DFT results

Compound; Space group; Functional; n(S 3p) per atom summed over filled states; Occupied S 3p band center relative to the valence band maximum [eV]
BaCu₄S₂Se; #123; r2SCAN meta-GGA; 5.2; -4.67